| Crystal | System | Theory | Mean Bader charge on Nb atoms [e] | Mean Bader charge on Hf atoms [e] | Mean Bader charge on Ba atoms [e] | Mean Bader charge on O atoms [e] |
|---|---|---|---|---|---|---|
| Ba-Nb co-doped m-HfO2 (P21/c), 6.25 cat% Ba and 12.5 cat% Nb | stress-free, one quasi-random Hf26Nb4Ba2O64 cell | r2SCAN+rVV10 | 2.86 | 2.72 | 1.54 | -1.33 |